Calculated properties

EAM (force field) gives intermetallic TaW<sub>4</sub> (P-1, no. 2) a volume of 16 Å³ per atom.
vdW-DF2 predicts that LuSnSbO<sub>6</sub> (P312, no. 149) (remark: doubtful) has a hole mass (harmonic mean over directions) of 3.698 m_e.
SOGGA gives MoNiAl (Imma) a volume of 13 Å³ per atom.
PBEsol predicts that intermetallic BaSc<sub>2</sub>Y (P4/mmm, no. 123) has a density of states within about 0.2 eV of the Fermi level of 2.053 states/eV per atom, a mean Fermi velocity of 1.876 10⁵ m/s, a Drude plasma energy (mean over directions) of 2.987 eV, a Drude plasma energy (in the basal plane) of 3.301 eV, a Drude plasma energy (along c) of 2.228 eV and a resistivity times mean free path, ρλ (mean over directions) of 13.49 10⁻¹⁶ Ω m².